Simulation summary

amorphous In-Zn oxide (In:Zn = 1:1), 36 Zn atoms, defect-free, quenched sample 7 by r²SCAN (remark: such values missed their lab check; a learned potential made the glass) -> all-site mean magnitude of C_Q (eQV_zz/h) for ⁶⁷Zn 20.7 MHz, site-averaged magnitude of the ⁶⁷Zn NMR quadrupolar coupling C_Q (35 sites with 4 O in the first coordination shell) 20.4 MHz